Computed values

[r2SCAN] Ti4TaNb3C8 in C2/m: a-axis lattice constant = 10.31 Å, lattice parameter b = 3.119 Å, c = 10.80 Å
[HSE06+D3] SnZr₄Se₁₀ in C2/m, monoclinic: a-axis lattice constant = 32.90 Å, lattice parameter b = 3.781 Å, c = 6.328 Å, D_calc = 5.373 g/cm3, mean NN distance = 2.664 Å, ∠(a, c) of the conventional cell = 90.80 deg
[r2SCAN] BiInRb₂Br₆ in R3, rhombohedral: a-axis lattice constant = 8.286 Å, c = 20.28 Å
[PBEsol] Mg₂PtLa₆ in P-62m, hexagonal: a-axis lattice constant = 9.240 Å, c = 3.676 Å, D_calc = 6.582 g/cm3, mean NN distance = 3.195 Å, mean interatomic distance between lanthanum and its 2 nearest neighbouring atoms = 3.170 Å
[r2SCAN] bismuth(III) sulfide in P-1, triclinic: a-axis lattice constant = 4.053 Å, lattice parameter b = 8.971 Å, c = 11.30 Å
[PBEsol] SiC₂N₄ in Pn-3m, cubic: a-axis lattice constant = 6.670 Å
[HSE06] CoSrAsO₆ in P312, trigonal: a-axis lattice constant = 4.857 Å, c = 5.411 Å
[PBEsol] Zn₂AgZr₃ in P4/mmm, tetragonal (remark: doubtful: the k-mesh, or the interpolation on it, may be too coarse): a-axis lattice constant = 3.124 Å, c = 11.24 Å
[r2SCAN] ditantalum silicide in I4/mcm, tetragonal, Sn_Si defect, 1 in 8: a-axis lattice constant = 6.212 Å, c = 5.109 Å, average distance from the impurity site to the 10 nearest atoms = 2.723 Å, ΔV/V (per-atom volumes) = 2.616 %
[r2SCAN] Ti₂LaKO₆ in C2/m, monoclinic, N_O defect (4-fold site), 1 in 18: a-axis lattice constant = 11.16 Å, lattice parameter b = 5.474 Å, c = 5.855 Å, average distance from the impurity site to the 2 nearest atoms = 2.050 Å, ΔV/V (per-atom volumes) = -1.636 %
[r2SCAN] Al₅InP₄Sb₂ in P3m1, trigonal, Te_Sb defect (next to 1 Al and 3 In), 1 in 6: a-axis lattice constant = 4.046 Å, c = 20.26 Å, average distance from the impurity site to the 4 nearest atoms = 2.781 Å, ΔV/V (per-atom volumes) = -0.349 %
[r2SCAN] vanadium in Fd-3m, cubic: a-axis lattice constant = 6.894 Å, D_calc = 6.197 g/cm3, mean NN distance = 2.578 Å, shortest interatomic distance = 2.437 Å; vs measured: V (bcc, Im-3m): density 5.96 g/cm³ (298 K)
[r2SCAN] Cd₂Ge₂P₃As in C2, monoclinic, Te_As defect, 1 in 4: a-axis lattice constant = 12.43 Å, lattice parameter b = 5.826 Å, c = 5.886 Å, average distance from the impurity site to the 4 nearest atoms = 2.769 Å, ΔV/V (per-atom volumes) = 2.601 %
[r2SCAN] chalcopyrite ZGP in I-42d, tetragonal, Se_Ge defect, 25% Se: a-axis lattice constant = 5.483 Å, c = 10.91 Å, average distance from the impurity site to the 4 nearest atoms = 2.529 Å, ΔV/V (per-atom volumes) = 3.049 %
[HSE06] YLiPo₂ in R-3m, rhombohedral: a-axis lattice constant = 4.427 Å, c = 21.67 Å, D_calc = 6.958 g/cm3, mean NN distance = 3.114 Å, shortest interatomic distance = 3.099 Å
[r2SCAN] ordered AlAs₀.₇₅Sb₀.₂₅ in I-42m, tetragonal, Bi_Sb defect, 1 in 4: a-axis lattice constant = 5.818 Å, c = 11.59 Å, average distance from the impurity site to the 4 nearest atoms = 2.673 Å, ΔV/V (per-atom volumes) = 0.469 %
[r2SCAN] TaMnCa₂O₆ in P2₁/m, monoclinic: a-axis lattice constant = 5.451 Å, lattice parameter b = 7.619 Å, c = 5.672 Å
[r2SCAN] CoLa₂MgC in P4/mmm, tetragonal, Al_Co defect, 1 in 6: a-axis lattice constant = 5.467 Å, c = 3.718 Å, average distance from the impurity site to the 2 nearest atoms = 2.024 Å, ΔV/V (per-atom volumes) = 1.343 %
[r2SCAN] HgZn3Te4 in R3m, Sb substituting for Te (site 4 of 4), 1 in 16: a-axis lattice constant = 4.380 Å, c = 43.49 Å, average distance from the impurity site to the 4 nearest atoms = 2.588 Å, ΔV/V (per-atom volumes) = -0.376 %
[r2SCAN] SnAg₂BaSe₃Te in P1, triclinic: a-axis lattice constant = 6.737 Å, lattice parameter b = 6.769 Å, c = 6.892 Å
[r2SCAN] TaTiGe in P31m, trigonal: a-axis lattice constant = 6.862 Å, c = 3.587 Å
[r2SCAN] Sr₃GeO₅ in I4/mcm, tetragonal, Ga_Ge defect, 1 in 4: a-axis lattice constant = 6.855 Å, c = 11.27 Å, average distance from the impurity site to the 4 nearest atoms = 1.837 Å, ΔV/V (per-atom volumes) = -0.404 %
[r2SCAN] CoLaSi₃ in I4mm, tetragonal: a-axis lattice constant = 4.166 Å, c = 9.634 Å
[r2SCAN] Sc₅As₄Se in I4/m, tetragonal: a-axis lattice constant = 8.652 Å, c = 5.469 Å, D_calc = 4.896 g/cm3, mean NN distance = 2.701 Å, shortest interatomic distance = 2.694 Å
[r2SCAN] Mo₂VCsO₈ in P-3, trigonal: a-axis lattice constant = 5.704 Å, c = 8.002 Å
[r2SCAN] Ag₂KPSe₄ in I-42m, tetragonal, Ge_P defect, 1 in 4: a-axis lattice constant = 7.030 Å, c = 8.396 Å, average distance from the impurity site to the 4 nearest atoms = 2.347 Å, ΔV/V (per-atom volumes) = -0.539 %
[r2SCAN] Sn₂CdMg₃O₈ in C2/m, monoclinic, Al_Sn defect, 1 in 4: a-axis lattice constant = 10.58 Å, lattice parameter b = 6.156 Å, c = 6.091 Å, average distance from the impurity site to the 6 nearest atoms = 1.970 Å, ΔV/V (per-atom volumes) = -3.467 %
[r²SCAN+D3(BJ)] MoTiW₂S₈ in P3m1, trigonal: a-axis lattice constant = 3.202 Å, c = 24.58 Å
[r2SCAN] AgRhMg₅ in P4/mmm, tetragonal, Au_Ag defect, 1 in 4: a-axis lattice constant = 4.562 Å, c = 6.567 Å, average distance from the impurity site to the 12 nearest atoms = 3.015 Å, ΔV/V (per-atom volumes) = -0.592 %
[r2SCAN] GaIn₈Ca₂ in Cmmm, orthorhombic, Ge_In defect (site 3 of 3), 1 in 24: a-axis lattice constant = 6.718 Å, lattice parameter b = 6.763 Å, c = 12.39 Å, average distance from the impurity site to the 11 nearest atoms = 3.176 Å, ΔV/V (per-atom volumes) = -0.876 %
[r2SCAN] Pd₃NaGe₂ in Imma, orthorhombic, Ag_Pd defect (site 2 of 2), 1 in 18: a-axis lattice constant = 7.319 Å, lattice parameter b = 10.04 Å, c = 5.800 Å, average distance from the impurity site to the 4 nearest atoms = 2.616 Å, ΔV/V (per-atom volumes) = 0.676 %
[r2SCAN] CrTaF6 in P4/mmm: a-axis lattice constant = 4.013 Å, c = 7.998 Å, D_calc = 4.472 g/cm3, mean NN distance = 1.998 Å, mean interatomic distance between tantalum and its 6 nearest neighbouring atoms = 1.999 Å